Simulation summary

rev-vdW-DF2 predicts that the band of the O-H stretch of weakly hydrogen-bonded OH bonded to Si (the lower in wavenumber of 2 such; one mode per cell) at the reacting site before the step O-SiMe3* + AlMe3 → O-AlMe2* + SiMe4 (earlier: SiMe3(NMe2) binds at O-H and loses NMe2 as HNMe2) on SiO2(101) (α-cristobalite, 4.9 single silanols/nm²) (computational cell 1.6 nm² in area) (remark: such values missed their lab check in r2SCAN+rVV10) has a harmonic wavenumber of 3542 cm-1. r2SCAN+rVV10 predicts that the band of the bend of OH bonded to Ga and In (one mode per cell) at the reacting site before the step O-H* + ZnEt2 → O-ZnEt* + C2H6 on a-InGaZnO4 surface at a coverage of 6.9 OH/nm² (computational cell 1.2 nm² in area) (remark: such values missed their lab check in r2SCAN+rVV10; one small patch, and a learned potential made the glass) has a harmonic wavenumber of 818 cm-1 and a harmonic wavenumber with D in place of H of 646 cm-1. r2SCAN+rVV10 predicts that the band of the rock of CH3 bonded to N (the higher in wavenumber of 2 such; 3 modes per cell) at the reacting site after the step N-H* + Hf(NMe2)4 → N-Hf(NMe2)3* + HNMe2 on β-Si3N4(0001) with 6.0 NH2 and 6.0 NH per nm² (1.5 nm² cell) (remark: such values missed their lab check in r2SCAN+rVV10; the product may have lower forms) has a harmonic wavenumber (intensity-weighted mean) of 1259 cm-1.